Computed values

compound & space group & functional & remark & mixing enthalpy with respect to I$\bar{4}$m2 ScGeSbTe$_4$ and I$\bar{4}$m2 ScSnSbTe$_4$ [meV/atom] \\
\hline
orthorhombic Sc$_2$SnGeSb$_2$Te$_8$ & C222, no. 21 & PBEsol & doubtful: the cell and its end members may not have kept one structure & -2.220 \\